Calculated properties

[ωB97X-D3(BJ)] transition state for conversion of GeCl2(NH2)2 and NH3 into GeCl(NH2)3 and HCl by homogeneous vapor-phase protonolysis, singlet path: imag. freq. (abs. value) = 360 1/cm, Hirshfeld partial charge summed over the first reactant's atoms = -0.16 e
[r²SCAN+rVV10//rev-vdW-DF2] Ru(acac)2(CO)2 adsorbed on Ru(0001) precovered with 5.0 CH3 per nm², 1.59 nm² cell, acac: acetylacetonate (remark: the same calculation in rev-vdW-DF2 missed its lab check on clean surfaces): adsorption energy ΔE_ads (exothermic negative) = -2.04 eV, change in adsorption energy relative to the clean surface (positive = weaker binding) = 1.66 eV
[binary-encounter-Bethe (BEB) theory on Hartree-Fock orbitals with an ωB97M-V threshold] gaseous Zr(OMe)4(OMe2), name: (dimethyl ether)tetramethoxozirconium (remark: not checked against measurements): ⟨σ_ion v⟩ for Maxwellian electrons at kT_e = 2 eV = 5.1e-16 m³/s, ⟨σ_ion v⟩ for Maxwellian electrons at kT_e = 3 eV = 4.3e-15 m³/s, ⟨σ_ion v⟩ for Maxwellian electrons at kT_e = 5 eV = 3e-14 m³/s, ⟨σ_ion v⟩ for Maxwellian electrons at kT_e = 10 eV = 1.7e-13 m³/s
[r²SCAN on r²SCAN+rVV10 geometries] clean (110)-oriented InAs surface, Cl atom (in Cl3Hf; bonded to Hf; Cl-Hf 2.33 Å; one of 2 alike) of the adsorbed product of the step HfCl4 → HfCl3* + Cl*, coverage 0.64 per nm² (remark: the product may have lower forms): Cl Bader charge (ground state) = -0.62 e, Bader charge of Cl with the core hole (hole charge included) = 0.04 e, Bader electrons gained by the adsorbate upon core-hole creation (overestimates the charge transfer) = 0.30
[PBEsol] α-cristobalite SiO2(101) surface with 4.9 single silanol groups per nm², band of the skeletal bend at CH bonded to two C and Hf (mixed with the skeletal bend at C bonded to three C and Hf; Hf-C stretch of C bonded to three C and Hf; the 3rd highest in wavenumber of 3 such; 2 modes per cell) at the reacting site after the step O-H* + Hf(MeCp)2Me(OMe) → O-Hf(MeCp)2Me* + MeOH, 1.6 nm² cell (remark: not checked against measurements; the product may have lower forms; rough, from few k-points): infrared intensity per cell, sum of the two in-plane polarizations = 13 km/mol
[r²SCAN+rVV10] polar orthorhombic (Pca21) ZrO2 with La on 3.12% of the cation sites and V on 3.12% of the cation sites, stress-free, one quasi-random Zr30LaVO64 cell, single domain, axis 1 the long one and 3 along the polarization as counted from fluorite (remark: not checked against measurements): piezoelectric coefficient d33 = -3.1 pm/V, piezoelectric coefficient d31 = -5.7 pm/V, piezoelectric coefficient d32 = -2.8 pm/V, piezoelectric coefficient d15 = -5.6 pm/V, piezoelectric coefficient d24 = 10.1 pm/V, thin-film piezoelectric coefficient d33,f along c, substrate-clamped = -5.53 pm/V
[r2SCAN] amorphous ternary oxide containing indium and gallium in a mole ratio of 2 to 1, In atom (bonded to 5 O; 3.08 Å from the defect) at an O vacancy holding one H (charge -1; as H on metal; the missing O was bonded to 2 In and 1 Ga; nearest metals Ga at 1.6 Å, In at 1.9 Å, In at 2.4 Å, In at 3.1 Å and Ga at 3.1 Å) (remark: not checked against measurements; a learned potential made the glass; metals trap two of the electrons, and in HSE06 such forms are almost never as stable as charge +1; without the cell's charged background, about 0.2 eV higher per unit of positive charge; with the core hole its sign may differ): initial-state In 1s core-level binding energy shift relative to the In average in the defect-free film = 0.11 eV, ΔEB(In 1s, initial state) with respect to the same site in the defect-free cell = 0.06 eV
[RPBE on r²SCAN geometries] tantalum nitride (TaN) in P-62m, Cu diffusion by exchange with a vacancy, on Ta's site, paired with a vacancy of Ta (remark: the same calculation in r2SCAN missed its lab check; may not be converged with the cell's size): activation energy of diffusion at a fixed vacancy concentration = 3.58 eV
[r²SCAN+rVV10] clean NiSi(010) (Pnma setting, b the shortest axis), O atom (bonded to C, and to Si of the surface) of intact adsorbed HCHO, coverage 0.89 per nm² (remark: the thin slab distorts; the surface is metastable, as it has a lower form): bond distance R(O–C) = 1.44 angstrom, adsorbate–surface O–Si bond length = 1.66 angstrom, height above the topmost non-hydrogen atom of the adsorbate-free surface = 1.5 angstrom
[LAK on r²SCAN geometries] amorphous indium gallium zinc oxide with an atomic ratio of In:Ga:Zn = 1:3:2, O atom (bonded to 2 Ga and 1 Zn at 1.85 to 1.93 Å), defect-free, quenched sample 8 (remark: such values missed their lab check; a learned potential made the glass): nuclear quadrupole coupling constant C_Q of ¹⁷O = 4.42 MHz
[RPBE//r²SCAN+rVV10] TiN(100) surface without adsorbates, reaction NH3 → NH2* + H* (dissociative adsorption), 1.16 nm² cell (remark: r2SCAN+rVV10 missed its lab check on barriers; its electronic state is in doubt): transition-state energy relative to the adsorbed state = 1.11 eV, ΔE‡ measured from the infinitely separated reactants = 0.74 eV, reverse activation barrier Ea(rev) = 0.08 eV
[LAK on r²SCAN geometries] InN (P63mc) with Te on 1.39% of the N sites (4.5×10²⁰ cm⁻³), periodic array of neutral dopants, at the undoped r2SCAN lattice, no spin-orbit coupling (remark: the same calculation in HSE06 missed its lab check): rigid-band optical mass m*_opt along c of the undoped crystal at matched electron density = 0.307 m_0, basal-plane (⊥ c) electron conductivity mass of the pristine host under equivalent rigid-band n-type doping = 0.334 m_0
[harmonic transition-state theory on optB88-vdW//rev-vdW-DF2] the reaction MoCp(CO)2(NO)* → Mo(CO)2(NO)* + (Cp)* on Mo(110) precovered with 6.8 O per nm², 1.75 nm² cell (remark: the same calculation in rev-vdW-DF2 missed its lab check on clean surfaces' barriers; DFT didn't follow the whole path; the saddle is mainly another motion than the bond's breaking; may be too fast, as any rise to the separated fragments isn't counted): log10 of the reactive uptake coefficient at 300 °C, excluding site blocking by the layer = 0.0
[r²SCAN with HSE06 band edges] Ga7AlAs8 in F-43m, I on As's site, an ordered alloy, on the 16e site with 1 Al + 3 Ga neighbours at a mean 2.45 Å (remark: spin-orbit coupling matters here, and is left out): E(0/+2) - E_VBM = 1.33 eV, E_CBM - E(0/+2) = 0.15 eV
[r²SCAN+rVV10 on rev-vdW-DF2 geometries] H-terminated Si(110) (one H per surface Si atom), ordered monolayer of the alkene C12H7F17 (Si-H* + R-CH=CH2 → Si-CH2CH2R*, R = 1H,1H,2H,2H-perfluorodecyl), 2.39 molecules per nm², 1 per cell (remark: this kind of calculation missed its lab check; such changes were mostly too negative): vacuum level shift ΔE_vac on coating, excluding band bending = -0.22 eV
[r2SCAN] amorphous ternary oxide containing indium and zinc in a mole ratio of 2 to 1, In atom (bonded to 6 O; to 5 O without the defect; 2.54 Å from the defect) at two interstitial H from a split H2 (charge 0; as one H on metal and a hydroxyl; the metals nearest to either H are Zn at 1.6 Å, Zn at 2.4 Å, In at 2.5 Å, Zn at 2.6 Å and In at 2.7 Å) (remark: such values missed their lab check, which had only other elements; a learned potential made the glass; the sign means little, as η is near 1): indium-115 quadrupolar coupling C_Q = 112 MHz, η (EFG) = 0.90
[r2SCAN] diffusion of boron atoms along the Σ9 coincidence-site-lattice symmetric tilt boundary (114)[1-10] in fcc rhodium (remark: this method missed its lab check): substitutional boron energy relative to the most stable boron state there = 1.09 eV, energy of the B interstitial relative to the lowest-energy B configuration there = 0.00 eV
[ωB97M-V/SMD//B3LYP-D4] third transition state for In–P bond cleavage in In(OH)2(H2O)-PH2 (InP cluster model) by H2SO4 in water, 3 further explicit waters, etchant at 1 mol/L, its parts already together, a path on which the metal first binds the new group; at this point: In-P breaks: Wiberg bond index of the In–P bond to the leaving group = 0.13
[HISS] substitutional hydrogen on an oxygen site, H_O, in amorphous indium hafnium zinc oxide (In:Hf:Zn = 3:1:2), Fermi level at the conduction band minimum, against ½O2 and ½H2 (remark: a learned potential made the glass; not checked against measurements): standard deviation of the defect formation energy across sites (q = +1) = 0.27 eV
[r2SCAN] diplatinum silicide (Pt2Si) in I4/mmm, free-standing wire, 0.8 nm across and running along [110],, 18 atoms per repeat, as Pt12Si6, 300 K, current along the wire, by projection on atomic spheres (remark: gapped, so only thermal carriers conduct and the value is very unsure): ballistic conductance fraction at undercoordinated sites = 87.0 %
[HSE06] 3C-silicon carbide in F-43m, Au on the Si site (AuSi), 3C polytype, charge +1, spin 1, about C1 symmetry, nucleus: Si with 4 C at 1.87 to 1.88 Å, 1.87 Å from the atom with the most spin (remark: the ground state is unsure; the isotropic part lacks core polarization): isotropic HFCC of ²⁹Si = 10.4 MHz, anisotropic HF interaction constant b for ²⁹Si (defined by A∥ = a + 2b) = 0.14 MHz
[PBEsol] perovskite SrZrO3 with 1 W for Zr and 1 Sr vacancy in 8 formula units, lowest arrangement found, stress-free, space group P1, pseudocubic axes a ≤ b ≤ c (remark: not checked against measurements): a-axis lattice constant = 4.057 angstrom, lattice constant b = 4.063 angstrom, lattice constant c = 4.082 angstrom, V/Z = 67.28 Å3, ⟨B–X–B⟩ angle (B = octahedral cation, X = bridging anion) = 158.3 degrees, largest absolute difference between a cell angle and 90° = 0.3 degrees
[LDA] a parallel bilayer of CdI2-type ZnCl2 on HfS2 in AbC CaB stacking, sites lettered from the bottom, anions in capitals, strained to a common lattice (remark: not checked against measurements): stacking energy relative to AbC AbC = 49.49 meV per unit cell, interlayer distance between facing atomic planes = 3.497 angstrom, electrostatic potential offset between vacuum plateaus (top minus bottom) = 133.5 mV
[r2SCAN] amorphous indium gallium zinc oxide with an atomic ratio of In:Ga:Zn = 1:4:1, O atom (bonded to 1 In and 2 Ga; 2.99 Å from the defect) at an O vacancy (charge 0; the missing O was bonded to 1 In, 1 Ga and 1 Zn; nearest metals Ga at 1.5 Å, In at 1.6 Å, Zn at 2.2 Å, Ga at 3.3 Å and Ga at 3.6 Å) (remark: not checked against measurements; a learned potential made the glass; with the core hole its sign may differ): initial-state O 1s core-level binding energy shift relative to the O average in the defect-free film = 0.32 eV, ΔEB(O 1s, initial state) with respect to the same site in the defect-free cell = 0.13 eV
[r²SCAN with semicore states] amorphous ternary oxide containing gallium and zinc in a mole ratio of 1 to 1, O atom (bonded to 2 Ga and 1 Zn at 1.85 to 1.92 Å), defect-free, quenched sample 4 (remark: such values missed their lab check; a learned potential made the glass): nuclear quadrupole coupling constant C_Q of ¹⁷O = 5.94 MHz
[one-shot HSE06 on r²SCAN+rVV10 orbitals and geometries] a free-standing (-111) film of 6 cation layers cut from monoclinic (P21/c) HfO2, with 2 H2O taken up on each face, doped with 2 Al for Hf and 1 O vacancy per 44 Å² cell, dopants in the second cation layer (remark: not checked against measurements; sensitive to the arrangement of H; the k-mesh can miss a band edge): ionization energy of the surface near the dopants = 6.86 eV, ionization energy at the surface far from the dopants = 7.25 eV, electron affinity χ on the dopant side = 0.96 eV, EA (far face) = 1.35 eV, theoretical Eg (counting any surface states) = 5.90 eV
[PBEsol] polar Pca2₁ phase of Hf0.5Zr0.5O2 with 6.25 cat.% Mg and compensating vacancies on 3.12% of O sites, (001) film at -2% biaxial strain, one quasi-random Hf15Zr15Mg2O62 cell, uniform polarization reversal with oxygen crossing the cation planes, through Pbcm (remark: the same calculation in r2SCAN+rVV10 missed its lab check; real films switch at far lower fields): ideal coercive field from the steepest point of the switching energy profile, forward = 23.7 MV/cm, intrinsic Ec from the steepest slope of the path (backward) = 14.7 MV/cm
[transition-state theory on ωB97M-V//r²SCAN+rVV10 with a CCSD(T) cluster correction] diamond(001)-2×1, otherwise covered with H, reaction NH2* → NH* + H* (decomposition of an adsorbed fragment; the group's H moves to a surface C atom that is bonded to its site) at the two atoms of one dimer (C-NH2 and bare C), 1.01 nm² cell (remark: r2SCAN+rVV10 missed its lab check on barriers): log10 k (s⁻¹) for barrier crossing from the initial state of the path, 700 °C = 5.1, log10 k (s⁻¹) for barrier crossing from the initial state of the path, 900 °C = 6.5, log10 k (s⁻¹) for barrier crossing from the initial state of the path, 1100 °C = 7.5
[LDA] wurtzite AlN with Mg on 8.33% of the cation sites and Ti on 8.33% of the cation sites, (0001) film at -1% biaxial strain, one quasi-random Al40Mg4Ti4N48 cell, uniform polarization reversal through the layered hexagonal structure (remark: the same calculation in r2SCAN+rVV10 missed its lab check; real films switch at far lower fields): ideal coercive field from the steepest point of the switching energy profile, forward = 33.2 MV/cm, intrinsic Ec from the steepest slope of the path (backward) = 31.9 MV/cm
[RPBE//r²SCAN+rVV10] bare beta-Mo2N(001), etch step *NH2 + *NH → *N + NH3(g) (NH3 forming from NH2 and a neighbouring NH; once the site has reacted with 3 HBr), 1.44 nm² cell (remark: not checked against measurements; its electronic state is in doubt; other bonds change too; r2SCAN+rVV10's magnetism here may be an artefact; the surface is metastable, as it has a lower form): E_des(product) = 0.48 eV
[HISS] a Si vacancy with added 4 H near the interface of Si3N4 on Si(001), 3.8 Å into the Si from interface 1 (remark: one site in one model; includes a wider rearrangement of the stack; not checked against measurements): total binding energy with respect to 4 isolated H atoms (positive = stable), with the charge state held at +2 = 11.78 eV, Eb relative to 4 isolated H atoms (Eb > 0 if bound), EF at the valence band maximum of Si = 11.95 eV
[rev-vdW-DF2] decomposition of Si2Cl6* to SiCl2SiCl3* + Cl* over silicon-terminated tetragonal MoSi2(112) with preadsorbed iodine (4.8 atoms/nm²), 1.24 nm² cell (remark: this method missed its lab check on clean surfaces' barriers; the barrier may be too high, as the path starts above the reactants' lowest state; the surface itself rearranges; the layer rearranges into a higher form than its reference, and a lower one may exist): barrier height from the adsorbed reactant to the transition state = 1.88 eV, apparent activation energy relative to the gas-phase reactant = 1.50 eV